First-principles data

We ran DFT (PBEsol) on substitutional H at the O site in an amorphous Ta2O5 stack between TiN(001) electrodes with 5.2 extra O/nm² (2.3 Å from the electrode's outer plane at interface 1, at a site bonded to 1 Ta + 1 Ti, 8.6×10¹³ per cm²) (remark: one site in one model; the defect moves or rebonds away from this site) and found that its change in the electrode's Bader electron count caused by the defect is 1.07 and its Bader charge of the H atom is 0.58 e.